monoclinic PbMnInCl5 in C2/c by r2SCAN+U+rVV10 shifted to the HSE06 gap -> n(0) 1.92, high-frequency dielectric constant ε∞ 3.68, refractive index at a wavelength of 589 nm 1.98, Δn(λ → ∞) 0.060, refractive-index anisotropy at 589 nm 0.068, reciprocal dispersive power 20
Mg8Pt2Ga in C2/m by r2SCAN -> width of the energy range where the principal components of Re ε differ in sign 0.00 eV, average interband contribution to Im(ε) in the 800–2500 nm range 52
orthorhombic GdNiGe2 in Cmcm by r2SCAN -> logarithmic derivative of the magnetic moment with respect to volume 0.01, bulk modulus 107 GPa
rhombohedral Y3Mg2TiS8 in R-3m by r2SCAN -> theoretical bandgap 0.45 eV